* adlayer of atomic Cu on Al/Cu-terminated θ-CuAl2(101), 1.41 nm² surface supercell: RPBE//rev-vdW-DF2 (remark: not checked against measurements; the surface itself rearranges; at best metastable in rev-vdW-DF2; lies above a mixture of thinner and denser layers in rev-vdW-DF2; may be far too high, as forms that rebuild the surface were set aside) average formation energy per adsorbate with respect to solid Cu, 14.9 adsorbates/nm² 0.12 eV, average formation energy per adsorbate with respect to solid Cu, 21.3 adsorbates/nm² 0.04 eV
* gaseous CuF(dmap), name: (1-dimethylamino-2-propoxo)fluorocopper: binary-encounter-Bethe (BEB) theory on G0W0 levels//ωB97X-D3(BJ) (remark: not checked against measurements) peak total electron-impact ionisation cross-section 21.2 Å², electron energy at which the ionization cross section peaks 94 eV
* B grain-boundary diffusion in the (10-13)[1-210] symmetric tilt GB of HCP Ru: RPBE (remark: the same calculation in r2SCAN missed its lab check) segregation energy relative to the most stable site in bulk Ru (negative = favourable) -1.81 eV
* Re grain-boundary diffusion in fcc Ir along the Σ5 (310)[001] symmetric tilt boundary: r²SCAN (remark: this method missed its lab check; may depend on the cell's width) Em of the Re interstitial/interstitialcy along [1-30] 0.97 eV
* Si-terminated bare CoSi2(111) surface (outermost trilayer Si-Co-Si), I atom (in I3Ti; bonded to Ti, and to Co of the surface) of reacted TiI4 (split into I3Ti (on Co and Si) and I (on Co and Si)), adsorbed at a surface density of 0.91 × 10¹⁴ per cm²: PBEsol ΔSCF on r²SCAN+rVV10 geometries (remark: not checked against measurements; other products may be lower) core-level I 3d5/2 binding-energy shift (relative to I bonded to Ti in gaseous titanium tetraiodide, after adding the adsorbate-free surface's work function) -1.27 eV
* SiMe3(NHSiMe3) adsorbed on chlorinated monoclinic HfO2(-111), with 2.3 terminal Cl and 6.9 bridging Cl per nm², undissociated, 0.76 molecules/nm²: ωB97M-V//r²SCAN+rVV10 (remark: not checked against measurements) energy of adsorption, negative when adsorption is favorable -0.68 eV
* a-Ta2O5 with OH coverage of 4.7 nm⁻², C atom (bonded to 3 H and C) of intact adsorbed EtSH, adsorbed at a surface density of 0.79 × 10¹⁴ per cm²: HSE06 ΔSCF on r²SCAN+rVV10 geometries (remark: its lab check passed, but had no case like this; one small patch, and a learned potential made the glass; the surface is metastable, as it has a lower form) C 1s core-level binding energy (CLBE, from the surface's pre-adsorption vacuum level, aligned to one measured peak) 289.65 eV
* amorphous In-Ga-Zn oxide (In:Ga:Zn = 3:1:1), In atom (neighbours O at 2.00, 2.03, 2.04 and 2.16 Å; nearest metal Ga at 3.07 Å; 2.23 Å from the defect) at an O vacancy (charge +2; the missing O was bonded to 4 In; nearest metals In at 2.2 Å, In at 2.5 Å, In at 2.6 Å, In at 2.7 Å and In at 3.1 Å): LAK on r²SCAN geometries (remark: such values missed their lab check, which had only other elements; a learned potential made the glass) C_Q(¹¹⁵In) 420 MHz, EFG asymmetry parameter η 0.81
* layered hexagonal phase of ZnS with a magnesium cation fraction of 16.7%, constrained to stay flat, 0 GPa, Zn40Mg8S48 quasirandom supercell, single configuration: r²SCAN+rVV10 mean Bader charge on Zn atoms 1.01 e, mean Bader charge on Mg atoms 1.69 e, mean Bader charge on S atoms -1.12 e
* a free-standing (001) film of 6 cation layers cut from monoclinic (P21/c) HfO2, 2×1 cell, bare, doped with 1 Ca for Hf and 1 O vacancy per 53 Å² cell, dopants in the second cation layer: one-shot HSE06 on r²SCAN+rVV10 orbitals and geometries (remark: not checked against measurements; includes a lasting rearrangement of the host; includes a move of the O vacancy to the surface) dopant solution energy per Ca atom, rock-salt CaO consumed and monoclinic HfO2 released 0.795 eV per Ca
* orthorhombic rhodium silicide RhSi (space group Pnma), vacancy-mediated migration of yttrium, at a Rh lattice site with a paired Rh vacancy, cell axes ordered b < a < c: r²SCAN (remark: not checked against measurements; an upper bound; activation energies built on it missed their lab check) activation energy for migration in the [010] direction 2.38 eV, upper bound on the 3D migration barrier 2.93 eV
* one Ar atom on free-standing graphene with a divacancy whose 4 rim atoms each carry one H: RPBE-D3(0) on r²SCAN+rVV10 geometries (remark: r2SCAN+rVV10 missed its lab check on the few such cases measured; partly strain, at r2SCAN+rVV10's lattice constant) energy of the penetration transition state with respect to the free gas 5.97 eV, energy barrier Eb for crossing the membrane from the physisorption well 6.08 eV
* oxygen vacancy near the GeO2/Ge(110) interface, depth 5.2 Å from interface 1 into amorphous GeO2, site bonded to 2 Ge, EF at VBM(Ge), relative to gas-phase O2 molecules: HISS (remark: one site in one model; a charge may be bound only by the small cell; not checked against measurements) formation energy, charge state -2 5.91 eV
* a-InGaZnO (In:Ga:Zn = 3:2:1), O atom (bonded to 1 In, 1 Ga and 1 Zn; 3.85 Å from the defect) at interstitial H (charge -1; as H on metal; nearest metals In at 1.8 Å, In at 2.2 Å, Zn at 2.8 Å, In at 3.2 Å and Ga at 3.4 Å): r²SCAN (remark: not checked against measurements; a learned potential made the glass; usually not the lowest form at this charge; without the cell's charged background, about 0.2 eV higher per unit of positive charge; with the core hole its sign may differ) initial-state ΔBE(O 1s) vs. the O mean in the defect-free film -0.19 eV, initial-state O 1s core-level binding energy shift relative to the same atom in the defect-free structure -0.19 eV
* alpha-quartz GeO2 (space group P3121), F(O)-Y(Ge) associate, charge +1, spin 1/2, about C1 symmetry, nucleus: Ge with 4 O at 1.73 to 1.74 Å, 4.41 Å from the atom with the most spin: DD-PBE0 on HSE06 geometries (remark: the isotropic part lacks core polarization) isotropic component of the germanium-73 hyperfine tensor 0.72 MHz, ⁷³Ge axial hyperfine parameter b (defined by A∥ = a + 2b) -0.01 MHz
* Si_W with an adjacent S vacancy in freestanding single-layer 2H-WS2: rev-vdW-DF2 (remark: not checked against measurements) E_bind (positive = bound) for neutral defects 1.55 eV
* the reaction NiCp(NO)* → Ni(NO)* + (Cp)* on Ni/Si-terminated NiSi(111) precovered with 5.2 Cl per nm², 1.16 nm² cell: r²SCAN+rVV10//rev-vdW-DF2 (remark: the same calculation in rev-vdW-DF2 missed its lab check on clean surfaces' barriers; the layer rearranges into a higher form than its reference, and a lower one may exist; the saddle has no imaginary mode on a rigid slab; the surface itself rearranges; the search may have missed a lower arrangement of the layer; a lower path may have been missed; DFT didn't follow the whole path) forward activation barrier from the adsorbed reactant 2.16 eV
* Cl diffusion into the Si-terminated NbSi2(10-12) surface, 1.0 Cl/nm², most stable site at depth ≤ 2.15 Å → most stable site at 2.15–4.3 Å depth: r²SCAN+rVV10 on rescaled rev-vdW-DF2 geometries (remark: not checked against measurements; a host atom moved far off its site; metastable, as a structure with a displaced host atom lies over 1 eV lower; the saddle leads to a state with a displaced host atom; not the effective barrier, as the route passes a lower minimum that would trap the atom) saddle-point energy relative to the initial site, ZPE not included 1.26 eV
* exchange reaction MoO2Cl2(g) + Ga(CH3)3(g) → MoO2(CH3)Cl(g) + Ga(CH3)2Cl(g): ωB97X-D3(BJ) bond length r(Mo–Cl) (reactant 1, reacting bond) 2.24 Å, Mayer bond order in reactant 1 of the Mo–Cl bond involved in the reaction 1.00, Hirshfeld partial charge on the Mo atom of the first reactant 0.89 e, second reactant's reacting Ga–C bond length 1.97 Å, Mayer bond order (MBO) of the reactive Ga–C bond in the second reactant 1.03, gallium partial charge in reactant 2 (Hirshfeld scheme) 0.52 e
* entrance-channel complex of the gas-phase WH(O)Cl3 + AlH3 → WH2(O)Cl2 + AlH2Cl exchange reaction, S = 0: PBE0-D3(BJ)//ωB97X-D3(BJ) (remark: not checked against measurements) relative enthalpy ΔH at 298 K (isolated reactants taken as zero) -114.1 kJ/mol
* reorganized amorphous SiO2 surface with free OH sites after HF adsorption to a coverage of 5.5 nm⁻², surface unit cell of 1.45 nm²: RPBE//r²SCAN+rVV10 (remark: a rebuilt layer, which a real surface needn't reach; one patch of a glass that a learned potential made) vacuum level shift relative to the unmodified surface, referenced to the electrostatic potential deep in the slab 0.55 eV
* bare Mo(110), Cl atom (bonded to 3 Mo of the surface; one of 2 alike) of reacted TaCl5 (split into Cl3Ta (on Mo) and 2 × Cl (on Mo)), coverage 0.89 per nm²: r²SCAN ΔSCF on r²SCAN+rVV10 geometries (remark: not checked against measurements; other products may be lower) ΔEB(Cl 2p3/2) + Φ(adsorbate-free surface), relative to the average over 5 Cl bonded to Ta in gaseous TaCl5 -1.90 eV, initial-state part of the Cl 2p3/2 shift (relative to Cl bonded to Ta in gaseous TaCl5, a mean over 5 such atoms, after adding the adsorbate-free surface's work function) 0.72 eV, final-state (screening) part of the Cl 2p3/2 shift (relative to Cl bonded to Ta in gaseous TaCl5, a mean over 5 such atoms, after adding the adsorbate-free surface's work function) -2.62 eV
* β-Si3N4, C(Si)-Ti(Si) associate, charge -3, spin 1/2, about C1 symmetry, nucleus: Si with 4 N at 1.70 to 1.76 Å, 2.95 Å from the atom with the most spin: DD-PBE0 on HSE06 geometries (remark: the isotropic part lacks core polarization) isotropic ²⁹Si hyperfine parameter A_iso -5.34 MHz, ²⁹Si anisotropic HFCC A_aniso (A∥ = A_iso + 2A_aniso) -0.88 MHz
* substitutional indium on an ruthenium site in a-Ru50Ti50, average over sites: r²SCAN (remark: not checked against measurements; a learned potential made the glass; some hops end in hardly any well; sites were chosen for an easy hop of the host's atom) activation barrier for a jump into an adjacent vacant Ru site 0.34 eV